Simulation summary

Compound  Case  Functional  Remark  Result
single-silanol-terminated (101) surface of α-cristobalite SiO₂ with a hydroxyl density of 4.9 nm⁻²  etch step (*O)3SiF + CHF3(g) → (*O)2SiF2 + *OCHF2 (CHF3 breaking the Si-O back bond), cell area 1.63 nm²  transition-state theory on HSE06-D3(BJ)//r²SCAN+rVV10 with a CCSD(T) cluster correction  r2SCAN+rVV10 missed its lab check on barriers  log10 of the rate of crossing the barrier in s⁻¹ (from the gas at 1 Torr, per free site, 25 °C) -47.4; log10 of the rate of crossing the barrier in s⁻¹ (from the gas at 1 Torr, per free site, 250 °C) -26.3; log10 of the rate of crossing the barrier in s⁻¹ (from the gas at 1 Torr, per free site, 600 °C) -14.9; log10 of the rate constant of crossing the barrier in s⁻¹ (from the adsorbed state, 25 °C) -41.2; log10 of the rate constant of crossing the barrier in s⁻¹ (from the adsorbed state, 250 °C) -18.4; log10 of the rate constant of crossing the barrier in s⁻¹ (from the adsorbed state, 600 °C) -6.2
Si(111), with one F on each top Si atom  etch step (*Si)2SiF2 + HCl(g) → (*Si)SiClF2 + *SiH (HCl breaking the Si-Si back bond; once the site has reacted with 1 F2), 1.15 nm² cell  transition-state theory on r²SCAN+rVV10  this method missed its lab check on barriers; an adsorbed atom starts beneath the surface  log10 of the rate of crossing the barrier in s⁻¹ (from the gas at 1 Torr, per free site, 25 °C) -18.7; log10 of the rate of crossing the barrier in s⁻¹ (from the gas at 1 Torr, per free site, 250 °C) -9.7; log10 of the rate of crossing the barrier in s⁻¹ (from the gas at 1 Torr, per free site, 600 °C) -4.7; log10 of the rate constant of crossing the barrier in s⁻¹ (from the adsorbed state, 25 °C) -12.4; log10 of the rate constant of crossing the barrier in s⁻¹ (from the adsorbed state, 250 °C) -2.5